First-principles data

diamond-cubic Ge [Fd-3m], Bi on Ge's site next to Si on Ge's site, at the measured lattice, charge +1, atom: Bi with 1 Si at 2.64 Å and 3 Ge at 2.69 Å, part of the defect | PBEsol ΔSCF on r2SCAN geometries (remark: such values missed their lab check, which had only other elements; one k-point can split like atoms by about 0.3 eV; the frozen core may make Bi's shifts too large; less sure, as charge may have moved towards the hole) | Bi 4f BE shift referenced to the bismuth-on-germanium defect with charge +1 0.02 eV